First-principles data

| Compound | Symmetry | Theory | Result |
|---|---|---|---|
| defect chalcopyrite HgGa2Se4 | - | HSE06 hybrid DFT | electronic permittivity 7.14; refractive index 2.67; birefringence 0.048; reflectance below the gap 0.207; electronic polarisability 28.6 Å³ per formula unit |
| LaYZn2As2O2 | P4mm, #99 | r2SCAN meta-GGA | electronic permittivity 8.92; ionic permittivity 15.8; refractive index 2.99; birefringence 0.435; reflectance below the gap 0.248; electronic polarisability 25.1 Å³ per formula unit |